| Formula | System | Functional | Longest Co-C bond length in the adsorbate [Å] | Intra-adsorbate C–C bond length [Å] | Longest C-O bond length in the adsorbate [Å] |
|---|---|---|---|---|---|
| Co(CH2CHCH2)(CO)3 adsorbed on the N(CH3)2-precovered Si-terminated CoSi2(111) surface (2.7 N(CH3)2/nm²) | surface cell area 1.49 nm² | rev-vdW-DF2 | 2.10 | 1.42 | 1.16 |